crystal, space group, case, method, remark, result
nickel adatom defect on an unsupported 2H-WSe2 monolayer with 4% in-plane biaxial tensile strain, -, -, rev-vdW-DF2, the same atoms are lower as another defect; such values missed their lab check, (+/0) charge transition level above the VBM -0.21 eV; (+/0) charge transition level below the CBM 1.31 eV; (+1/0) charge transition level relative to the vacuum level -5.64 eV
monoclinic hafnium oxide, -, iron on the hafnium site, r2SCAN with HSE06 band edges, less sure for a partly filled d or f shell; a charge may not be stable; the host's gap may be too narrow; this method missed its lab check, (+/0) charge transition level above the VBM 1.00 eV; (+/0) charge transition level below the CBM 4.68 eV; (0/−) charge transition level above the VBM 1.14 eV; (0/−) charge transition level below the CBM 4.54 eV; (2−/3−) charge transition level above the VBM 5.63 eV; (2−/3−) charge transition level below the CBM 0.06 eV
β-gallium oxide, C2/m, "palladium on the gallium site, on the Ga site with 6 O neighbours at a mean 2.00 Å, net spin 0 μB at charge +1 and 1 μB at charge 0", DFT-HSE06, -, (+/0) charge transition level above the VBM 2.42 eV; (+/0) charge transition level below the CBM 1.79 eV
beta-silicon nitride, -, "complex formed by boron on the silicon site and a silicon-on-nitrogen antisite, on the N site with 3 Si neighbours at a mean 1.73 Å, net spin 0 μB at charge 0 and 1 μB at charge -1", DFT-r2SCAN, the same atoms are lower as another defect; one charge is never the lowest (negative U); this method missed its lab check, (0/−) charge transition level above the VBM 3.54 eV; (0/−) charge transition level below the CBM 1.45 eV